Simulation summary

* Fe₄O₃F₅ [Cmcm]: Boltzmann equation in r²SCAN+U share of the lattice thermal conductivity that is tunnelling between modes at 300 K by the Boltzmann equation in r2SCAN+U 12.49 %, mean width of the phonons, as a share of their frequency, at 300 K by the Boltzmann equation in r2SCAN+U 2.32 %
* Zr₂MgN₃(131) surface [C2/m]: DFT (r2SCAN) surface energy 1.35 J/m2
* CdAg₂GeTe₄ [I-4], temperature: 900, phases: crystal: DFT (r2SCAN) volume of the crystal at 900 K, by ab initio dynamics 33.19 Å³ per atom
* Nb₃Mg₂LiB₁₂ [P6/mmm]: DFT (r2SCAN) net magnetic moment 0.00 μB/atom
* Sc2B4O9 [C2]: DFT (r2SCAN) electronic permittivity 2.99, lowest optical vibration at Γ -73 cm⁻¹, highest vibration at Γ, with the longitudinal shift 1541 cm⁻¹
* SnGeO₃ [R-3]: Boltzmann equation in r²SCAN+rVV10 share of the lattice thermal conductivity that is tunnelling between modes at 300 K by the Boltzmann equation in r2SCAN 1.00 %, mean width of the phonons, as a share of their frequency, at 300 K by the Boltzmann equation in r2SCAN 1.10 %, mean lattice thermal conductivity in r2SCAN with dispersion forces at 300 K 20.7 W/(m K)
* Ca4LaBiTa2O12 [P21], (001) surface: DFT (r2SCAN) surface energy 0.77 J/m2
* W₂In₃Se₇ [P-6]: r²SCAN+rVV10 volume 25.6 Å³/atom
* Ni₃CuO₄ [I4/mmm]: r²SCAN+U bulk modulus 205 GPa
* HfThO₄ [P2₁/c]: hybrid DFT (HSE06) calculated least direct gap 6.42 eV, density 9.72 g/cm³, energy above competing phases 64 meV/atom
* YCaH₄ [P4/mmm]: DFT (r2SCAN) calculated band gap 0.00 eV
* LaSc3C3 [R3c]: HSEsol (remark: without LO-TO splitting) highest zone-center phonon frequency 586 cm-1